{"formula": "a-Ga2O3", "case": "O atom (bonded to 3 Ga at 1.83 to 1.93 Å), quenched, defect-free, sample ID 6", "xc": "HSE06 on r²SCAN geometries", "remark": "such values missed their lab check; a learned potential made the glass", "¹⁷O quadrupole coupling C_Q (eQV_zz/h) [MHz]": 5.82}
{"formula": "OH-saturated 4H-SiC(0001) surface, one OH per top Si", "case": "reaction O-H* + TiCl4 → O-TiCl3* + HCl (first ligand exchange), 0.98 nm² supercell", "xc": "r²SCAN+rVV10", "remark": "not checked against measurements; on the hexagonally stacked one of this polytype's two terraces", "energy change on reactant adsorption (adsorbed minus separated) [eV]": -0.42, "reaction energy from separated reactants to separated products [eV]": -0.26, "reaction energy at the best site found, after byproduct desorption and relative to the separated reactants [eV]": -0.49, "reaction energy from isolated reactants to adsorbed products (before desorption) [eV]": -0.62, "energy required to desorb the gaseous product [eV]": 0.36}
{"formula": "V_O + N near the Al2O3/Al0.25Ga0.75N(0001) interface", "case": "interface 1 between Al0.25Ga0.75N (Ga face, (0001)) and amorphous Al2O3, 0.8 Å into the Al2O3", "xc": "HSE06", "remark": "one site in one model", "total spin moment in charge state +3 [μB]": 0.00, "shortest bond length of the N atom, to N, charge state +3 [angstrom]": 1.245, "IAO charge on the nitrogen atom (q = +3) [e]": -0.26, "max. Hirshfeld spin per atom (N, q = +3) [μB]": 0.15}
{"formula": "C-type Y2O3", "case": "complex of a H interstitial defect and Hf at the Y position, charge -1, spin 1/2, on the Y site with 6 O at a mean 2.28 Å, about C1 symmetry, nucleus: Y with 6 O at 2.25 to 2.38 Å, 3.8 Å from the atom with the most spin", "xc": "r²SCAN on HSE06 geometries", "remark": "hardly checked against measurements for such a metal; the orbital term is left out, and may be large; the isotropic part lacks core polarization", "⁸⁹Y isotropic hyperfine coupling constant [MHz]": -29.3, "⁸⁹Y uniaxial hyperfine constant (A∥ − a_iso)/2 [MHz]": -3.57}
{"formula": "hydroxylated α-Al2O3(0001), with 15.3 bridging OH per nm²", "case": "band of the Al-O stretch of OH bonded to two Al (one mode per cell) at the reacting site before the step O-HfCl3* + H2O → O-HfCl2(OH)* + HCl (earlier: HfCl4 binds at O-H and loses Cl as HCl), 1.4 nm² cell", "xc": "r²SCAN+rVV10", "remark": "not checked against measurements; less sure, as it couples to atoms that were held", "IR intensity per cell from the dynamic dipole normal to the surface [km/mol]": 6.5}
{"formula": "reaction in water in which HO2⁻ retains its O–O bond while cleaving the Mo–O bond of a MoO2(OH)-OMoO2OH cluster used to model MoO3", "case": "explicit solvation by 3 further H2O, 1 mol dm⁻³ etchant, mechanism in which the metal first coordinates the new ligand", "xc": "ωB97M-V/SMD//B3LYP-D4", "remark": "this method missed its lab check; the metal has fewer neighbors than in many solids, so may react far more easily than its film; the metal may hold too few waters; ωB97M-V's barriers on metals are below measured ones; forms with a further bridge, which can be much lower, were left out", "largest free energy barrier at 25 °C measured from the reactants or any preceding minimum [kJ mol⁻¹]": 50.6, "lg(k/s⁻¹) per bond from Eyring theory at 25 °C and c(etchant) = 1 mol/L": 3.9}
{"formula": "bare Ru(0001)", "case": "C atom (bonded to O and Co, and to 2 Ru of the surface) of intact adsorbed Co(CO)3(NO), coverage 0.99 per nm²", "xc": "RPBE ΔSCF on r²SCAN+rVV10 geometries", "remark": "its lab check passed, but had no case like this; partly dissociated, with a bond stretched by over 18%", "C 1s binding energy (referenced to the Fermi level, calibrated to one measured line) [eV]": 285.37}
{"formula": "α-cristobalite SiO2(101) with 4.9 single silanols per nm²", "case": "band of the bend of OH bonded to Ru (mixed with the torsion of OH bonded to Si; one mode per cell) at the reacting site after the step O-Ru(C5H5)(CO)2* + H2O → O-Ru(OH)(CO)2* + CpH (earlier: RuCpEt(CO)2 binds at O-H and loses Et as C2H6), 1.6 nm² cell", "xc": "rev-vdW-DF2", "remark": "not checked against measurements; the product may have lower forms", "IR intensity per cell from the dynamic dipole normal to the surface [km/mol]": 6.3}
{"formula": "unsupported (001) slab of rutile GeO2 (space group P42/mnm) containing 10 cation layers", "case": "(2×2) surface cell of 78 Å², 8 H2O adsorbed per side", "xc": "r²SCAN+rVV10", "remark": "not checked against measurements", "effective coordination number in cation layer 1 from the surface, averaged over both faces": 6.0, "effective coordination number in cation layer 2 from the surface, averaged over both faces": 6.0, "effective coordination number in cation layer 3 from the surface, averaged over both faces": 6.0, "effective coordination number in cation layer 4 from the surface, averaged over both faces": 6.0, "effective coordination number in cation layer 5 from the surface, averaged over both faces": 6.0}
{"formula": "the gas-phase protolysis NiCp2 + HBr → NiCpBr + CpH", "xc": "r²SCAN-D4//ωB97X-D3(BJ)", "remark": "the same calculation in ωB97M-V missed its lab check on transition metals' reaction enthalpies", "298 K reaction enthalpy [kJ mol⁻¹]": 0.4}
{"formula": "(-111) facet of HfF4", "case": "reaction Hf(CH3)4* → Hf vacancy + Hf(CH3)4(g) at a top Hf atom (originally bonded to 6 F), 1.78 nm² surface cell", "xc": "RPBE//r²SCAN+rVV10", "remark": "not checked against measurements", "E_des of the etch product [eV]": -0.29}
{"formula": "regular Si-Si bond with added H and Cl near the interface of Si4O5N2 on Si(001)", "case": "1.0 Å from interface 1 on the Si side", "xc": "HSE06", "remark": "one site in one model; its rebonding leaves an atom further out short of a bond; the defect moves or rebonds away from this site", "total spin moment in charge state -1 [μB]": 1, "max. Hirshfeld spin per atom (Si, q = -1) [μB]": 0.48}
{"formula": "hydroxylated m-HfO2(001) slab carrying 7.6 bridging OH groups per square nanometre", "case": "reaction O-H* + O-Zr(NMe2)3* → (O)2Zr(NMe2)2* + HNMe2 (later ligand exchange; following O-H* + Zr(NMe2)4 → O-Zr(NMe2)3* + HNMe2; the grafted Zr is bonded to two O and one OH of the surface), 1.06 nm² supercell", "xc": "r²SCAN+rVV10", "E_HOMO (slab, vs. vacuum, before reaction) [eV]": -4.88, "lowest unoccupied orbital energy of the unreacted slab on the vacuum scale [eV]": -1.81, "outward dipole moment of the cell at the transition state relative to the unreacted surface [e Å]": 0.10}
{"formula": "scandium and molybdenum co-doped HfO2, monoclinic P21/c polymorph, 12.5% and 6.25% of cation sites respectively", "case": "0 GPa, Hf26Sc4Mo2O64 quasirandom supercell, single configuration", "xc": "LDA", "remark": "not checked against measurements", "calculated energy gap (counting any defect levels) [eV]": 1.7}
{"formula": "an extra Co atom in amorphous MgSiO3", "case": "charge +1, mean over cells", "xc": "PBEsol on r²SCAN geometries", "remark": "not checked against measurements; a learned potential made the glass", "energy barrier to migrate 10 Å from the most stable site [eV]": 1.66}
{"formula": "amorphous multicomponent oxide with In, Ga and Zn cations in a mole ratio of 1:2:1", "case": "O atom (neighbours Ga at 1.88 Å (which has 4 O), Ga at 1.94 Å (5 O), Ga at 1.96 Å (4 O); 3.22 Å from the defect) at an O vacancy holding one H (charge +1; as H on metal; the missing O was bonded to 1 In and 2 Ga; nearest metals Ga at 1.8 Å, Ga at 2.2 Å, In at 3.3 Å, In at 3.4 Å and Ga at 3.5 Å)", "xc": "r2SCAN", "remark": "not checked against measurements; a learned potential made the glass; without the cell's charged background, about 0.2 eV higher per unit of positive charge; with the core hole its sign may differ", "initial-state contribution to the O 1s binding energy shift from the average over O atoms in the defect-free film [eV]": 0.71, "initial-state O 1s core-level binding energy shift relative to the same atom in the defect-free structure [eV]": 0.76}
{"formula": "substitutional Mg on Si sites at the (113) twin boundary of C54-TiSi2", "case": "substituting on the most compressed Si site, one solute atom per 0.72 nm², with a the shortest axis and c the longest", "xc": "r2SCAN", "remark": "not checked against measurements", "ΔE_seg from a substitutional site in bulk TiSi2 (negative = attractive) [eV]": 0.39}
{"formula": "extra Ni atom on the surface of free-standing puckered monolayer GeSe", "xc": "rev-vdW-DF2", "remark": "the same atoms are lower as another defect; not checked against measurements", "binding energy of the free neutral atom to the sheet (positive if bound) [eV]": 3.99}
{"formula": "TS2 structure on the Sn–O cleavage pathway of Sn(OH)F2-OSn(OH)3 (a molecular model of SnO2) reacting with HF in water", "case": "3 further explicit waters, etchant at 1 mol/L, a path on which the metal first binds the new group; at this point: Sn-O breaks", "xc": "B3LYP-D4/C-PCM", "Sn–O(leaving group) distance [angstrom]": 3.259, "absolute value of the imaginary frequency [cm⁻¹]": 54}
{"formula": "MoF5 + SiH3N(CH3)2 → Mo(N(CH3)2)F4 + SiH3F (ligand exchange, gas phase)", "xc": "transition-state theory with Eckart tunneling on r²SCAN-D4//ωB97X-D3(BJ) (ωB97X-V for some structures)", "remark": "not checked against measurements; overstated, as the saddle lies below the reactants", "log10 of the high-pressure-limit rate constant (cm³ molecule⁻¹ s⁻¹) at 100 °C": -9.5, "log10 of the high-pressure-limit rate constant (cm³ molecule⁻¹ s⁻¹) at 200 °C": -10.0, "log10 of the high-pressure-limit rate constant (cm³ molecule⁻¹ s⁻¹) at 300 °C": -11.0, "log10 of the high-pressure-limit rate constant (cm³ molecule⁻¹ s⁻¹) at 400 °C": -11.7}
{"formula": "amorphous In-Ga-Zn oxide (In:Ga:Zn = 3:2:1)", "case": "Zn atom (neighbours O at 1.93, 1.98, 1.99 and 2.02 Å; nearest metal In at 2.93 Å), defect-free, quenched sample 7", "xc": "LAK ΔSCF on r²SCAN geometries", "remark": "not checked against measurements; a learned potential made the glass", "Zn 2p core-level shift (CLS) from the mean Zn binding energy in the pristine film [eV]": 0.24}
{"formula": "Nb_5 cluster on the clean distorted cubic TaN(100) surface", "xc": "PBEsol", "remark": "a soft, vacancy-free slab, unlike the real crystal; the same calculation in r2SCAN+rVV10 missed its lab check; reactions weren't searched for, so a lower one may exist", "energy of the surface-bond-breaking configuration relative to the lowest-energy intact configuration [eV]": -0.48}
{"formula": "hydroxylated wurtzite ZnO(0001), with 5.6 bridging OH per nm²", "case": "ordered monolayer of the aminosilane C22H49NSi (O-H* + R-SiMe2(NMe2) → O-SiMe2R* + HNMe2, R = octadecyl), 2.22 molecules per square nanometre, with 2 in the computational cell", "xc": "BEEF-vdW on rev-vdW-DF2 geometries", "remark": "this kind of calculation missed its lab check; the polar slab has an unscreened field; such changes were mostly too negative", "work function change upon coating (vacuum level shift, no band bending) [eV]": 0.63}
{"formula": "amorphous Al2O3 on amorphous InGaZn4O7", "case": "Ga atom (bonded to 5 O at 1.88 to 2.02 Å; bonded to the added O; 0.3 Å into the amorphous InGaZn4O7 from the interface) at interstitial O (charge -2; 0.6 Å into the amorphous Al2O3 from the interface) in a stack", "xc": "HSE06", "remark": "one small model of the interface; includes a wider rearrangement of the stack", "net charge on Ga from ground-state IAO population analysis [e]": 1.07}
{"formula": "gaseous GeHMeCl2", "case": "name: dichloro(methyl)germane", "xc": "binary-encounter-Bethe (BEB) theory on G0W0 levels//ωB97X-D3(BJ)", "remark": "not checked against measurements", "electron energy at the ionization cross section maximum [eV]": 67}
{"formula": "the reaction Ru(C2H5)F4* + H* → RuF4* + C2H6* on Al/Ru-terminated RuAl(110)", "xc": "harmonic transition-state theory on optB88-vdW//rev-vdW-DF2", "remark": "the same calculation in rev-vdW-DF2 missed its lab check on barriers; only an estimate, as no saddle converged", "200 °C forward rate constant per site at unit coverages, log10(k/s⁻¹)": -6.4, "300 °C forward rate constant per site at unit coverages, log10(k/s⁻¹)": -2.8, "400 °C forward rate constant per site at unit coverages, log10(k/s⁻¹)": -0.3, "log10(k_rev/s⁻¹) at 300 °C, per site at unit coverages": -5.1}
{"formula": "amorphous multicomponent oxide with In, Ga and Zn cations in a mole ratio of 2:1:3", "case": "Ga atom (bonded to 4 O at 1.81 to 1.89 Å), quenched, defect-free, sample ID 6", "xc": "r2SCAN", "remark": "such values missed their lab check; a learned potential made the glass", "gallium-71 quadrupolar coupling C_Q [MHz]": 15.3, "EFG asymmetry parameter η": 0.28}
{"formula": "amorphous In-Ga-Zn oxide (In:Ga:Zn = 1:1:2)", "case": "Zn atom (neighbours O at 1.92, 1.95, 2.02 and 2.17 Å; nearest metal Ga at 2.75 Å; 2.46 Å from the defect) at interstitial H (charge +1; as a hydroxyl; nearest metals Zn at 2.5 Å, Zn at 2.5 Å, In at 2.7 Å, In at 2.7 Å and In at 2.7 Å)", "xc": "r²SCAN ΔSCF", "remark": "not checked against measurements; a learned potential made the glass; includes a lasting rearrangement of the glass; without the cell's charged background, about 0.2 eV higher per unit of positive charge", "Zn 2p core-level shift (CLS) from the mean Zn binding energy in the pristine film [eV]": 0.00}
{"formula": "otherwise clean GaAs(111)B-2×2", "case": "reaction C(CH3)3* → H* + CH2C(CH3)2(g) (β-hydride elimination; the group's β H atom goes to the As atom that bore the alkyl) at two atoms of one trimer (As-C(CH3)3 and bare As), 1.66 nm² cell", "xc": "RPBE//r²SCAN+rVV10", "remark": "not checked against measurements; other bonds change too", "activation energy (largest minimum-to-saddle rise) [eV]": 1.14, "E_b,rev referenced to the adsorbed products [eV]": 0.52}
{"formula": "bixbyite In2O3", "sg": "Ia-3", "case": "Ga on In's site next to interstitial F, charge 0, spin 1/2, on the In site with 6 O at a mean 2.18 Å, about C1 symmetry, nucleus: Ga with 6 O at 1.93 to 2.12 Å, part of the defect, 1.95 Å from the atom with the most spin", "xc": "r²SCAN on HSE06 geometries", "⁶⁹Ga nuclear quadrupole coupling eQV_zz/h [MHz]": -20.8, "atomic spin population (Voronoi partitioning) [electrons]": -0.009}
{"formula": "shorted capacitor of tetragonal (P4mm) PbTiO3 (001) between Ru(0001) electrodes", "case": "11 cation planes thick, ending in TiO2, hcp Ru strained to fit the film, abrupt single-domain model", "xc": "TASK on r²SCAN+rVV10 geometries", "remark": "the same calculation in r2SCAN+rVV10 missed its lab check; a band edge is near the Fermi level in r2SCAN+rVV10, so carriers may spill into the film; electrons in the film probably pin an interface's barrier; includes any change in the interface's bonding", "change in the interfacial barrier E_C − E_F on ferroelectric switching (P away from minus toward the electrode) [eV]": 0.25}
{"formula": "W(110) (clean)", "case": "band of the W-O stretch of O bonded to C and two W (mixed with the skeletal bend at C bonded to O, Ru and three W; one mode per cell) at the reacting site after the step Ru(dmbd)(CO)3 → Ru(dmbd)(CO)2* + CO* (dmbd = 2,3-dimethylbutadiene), cell area 1.1 nm²", "xc": "rev-vdW-DF2", "remark": "not checked against measurements; the product may have lower forms", "IR intensity per cell from the dynamic dipole normal to the surface [km/mol]": 0.0}